{"compound": "(010) orthorhombic BiRu2O7 surface", "space_group": "I2_12_12_1", "method": "DFT-r2SCAN", "remark": "perhaps lowered by a distortion", "surface energy [J/m²]": 0.4}
{"compound": "(100) orthorhombic ThFe2Al10 surface", "space_group": "Cmcm", "method": "DFT-r2SCAN", "surface energy [J/m²]": 1.3}
{"compound": "(210) tetragonal Fe8Co surface", "space_group": "I4/mmm", "method": "DFT-r2SCAN", "surface energy [J/m²]": 2.6}
{"compound": "(100) cubic Ba2TiSnO6 surface", "space_group": "Fm-3m", "method": "DFT-r2SCAN", "surface energy [J/m²]": 1.2}
{"compound": "(110) pseudowollastonite-type SrGeO3 surface", "method": "DFT-r2SCAN", "surface energy [J/m²]": 0.8}
{"compound": "(121) orthorhombic HfVMo surface", "space_group": "Imma", "method": "DFT-r2SCAN", "surface energy [J/m²]": 2.6}
{"compound": "(001) tetragonal AgAlGeSe4 surface", "space_group": "I-4", "method": "r2SCAN+rVV10", "surface energy [J/m²]": 0.7}
{"compound": "(01-15) rhombohedral Ti3TaCo8 surface", "space_group": "R3m", "method": "DFT-r2SCAN", "surface energy [J/m²]": 2.6}
{"compound": "(100) cubic MgAl2S4 surface", "space_group": "Fd-3m", "system": "same facet, different termination", "method": "DFT-r2SCAN", "remark": "may be polar", "surface energy [J/m²]": 0.9}
{"compound": "SmCrS3", "space_group": "Pnma", "system": "(103) surface", "method": "r2SCAN+rVV10", "surface energy [J/m²]": 1.1}
{"compound": "(110) monoclinic Ag2HgSiSeS3 surface", "space_group": "Pc", "method": "DFT-r2SCAN", "surface energy [J/m²]": 0.2}
{"compound": "In2SnSe", "space_group": "I-42d", "system": "(100) surface", "method": "r2SCAN+rVV10", "surface energy [J/m²]": 0.6}